1. α-cristobalite SiO2(101) at a single-silanol coverage of 4.9 groups/nm², etch step (*NH)2(*O)SiF + HF(g) + NH3(g) → (*NH)2SiF2 + *OH + NH3(g) (HF breaking the Si-O back bond, with NH3 as the proton's relay; NH in place of two of the site's O neighbours), cell area 1.63 nm²: rev-vdW-DF2//r²SCAN+rVV10 (remark: r2SCAN+rVV10 missed its lab check on barriers; a higher saddle may lie on the way; a proton is already shared or passed in the adsorbed state; the products lie above the transition state; the saddle covers only a later part of the step) activation barrier (from the adsorbed state) 1.28 eV